Calculated properties

Q: What does LDA give for Ga3AlAs2N2 (space group P3m1) (remark: doubtful: it includes the strain energy of another functional's geometry)?
A: The formation energy is -0.24 eV per atom.